DFT results

Task: estimate the DLPNO-CCSD(T)/CBS//B3LYP-D4 plus ωB97M-V/SMD solvation with no outer waters result for the aqueous equilibrium [VCl5(H2O)] + Cl⁻ ⇌ [VCl6]⁻ + H2O (remark: the same calculation in ωB97M-V/SMD missed its lab check; the method's mean absolute error on like measurements is 9.5 log units; a large T1 diagnostic).
Answer: log10 of the binding constant at 25 °C 7.4

Q: What does PBEsol ΔSCF on r2SCAN+rVV10 geometries give for a surface In atom (bonded to 5 O, and to O of the adsorbate; 1.2 Å below the adsorbate-free surface's top heavy atom; one of 2 alike) beside reacted acetic acid (split into C2H3O2 (on In) and H (on O)) on bare bixbyite In2O3(111) (coverage 0.56 per nm²) (remark: its calibration, in a metal, may not carry over; other products may be lower)?
A: The core-level In 3d5/2 binding energy (from the vacuum level of the adsorbate-free surface, calibrated to one measured line) is 449.47 eV.